With ωB97X-D3(BJ), we obtain for the transition state of the gas-phase protolysis NbH3Cp2 + CH3OH → NbH2(CH3O)Cp2 + H2 (singlet path) a H-H distance (forming bond) of 0.87 Å and a H-H Mayer bond order (forming bond) of 0.58.